Fe$_{4}$NbPt$_{5}$(101) [P4/mmm], t$_{film}$ = 10.8 Å
functional: PBEsol
net magnetic moment μ: 1.34 Bohr magnetons per atom

AgCoCu [C2/m]
functional: r2SCAN
net magnetic moment μ: 0.61 Bohr magnetons per atom

ScGe2 [Cmcm], Ga substituting for Ge (next to 2 Ge and 6 Sc), 1 in 36
functional: r2SCAN
unit-cell edge length a: 3.868 angstrom
unit-cell parameter b: 15.05 angstrom
c: 3.792 angstrom
⟨d⟩ from the doped site to its 8 NNs: 2.840 angstrom
ΔV$_{atom}$/V$_{atom}$: 0.103 %

BaCaTe$_{4}$(100) [P4/nbm], t$_{film}$ = 10.3 Å
functional: r²SCAN+D3(BJ)-ATM
surface energy γ: 0.53 J m-2

Ge$_{2}$PdPtSi$_{2}$V$_{6}$ [Pm]
functional: MS-PBEl
remark: doubtful: it includes the strain energy of another functional's geometry
ΔE$_{f}$: -0.40 eV/atom

BaPt4Al4 [I4/m], (101) surface, 8.2 Å film
functional: r2SCAN
mean nearest-neighbour distance: 2.518 angstrom
film thickness (nucleus to nucleus): 6.859 angstrom
shortest nearest-neighbor distance: 2.405 angstrom

Br$_{6}$HgRbSc(11$\bar{2}$0) [P312], t$_{film}$ = 10.6 Å
functional: HSEsol
theoretical E$_{gap}$: 3.22 eV

Pb$_{2}$Se$_{2}$SrTe [Imm2]
functional: PET-MAD-S 1.6 (machine-learned potential)
ΔE$_{f}$: -1.16 eV/atom

scandium(III) sulfide (Sc$_{2}$S$_{3}$) [Fddd], Ge on the S site ($\mathrm{Ge_{S}}$) (site 2 of 2), site fraction 1/24
functional: r²SCAN+D3(BJ)
cell spin magnetic moment: 2 μ_B
max. atomic spin moment m$_{s}$: 0.703 μ_B

Ga$_{6}$Ir$_{4}$Y, (001)-oriented film, film thickness ~9 Å, plane indexed on the ordered lattice
functional: sX-LDA
remark: doubtful: this k-mesh is coarse for a metal
WF: 4.63 eV

FeNi$_{12}$Pt$_{3}$ [I4/mmm], neutral antisite Ni on the Pt sublattice ($\mathrm{Ni_{Pt}}$) (site 1 of 2), 32-atom supercell
functional: r2SCAN
density of states N(E) averaged over approximately E$_{F}$ ± 0.4 eV: 0.986 states/eV per atom
spin polarization near the Fermi level: -69.00 %
cell spin magnetic moment: 27.69 μ_B
max. atomic spin moment m$_{s}$: 3.254 μ_B

MgCd2S2Se [Cm]
functional: SevenNet-0 (machine-learned potential)
average volume per atom: 26.3 Å^3/atom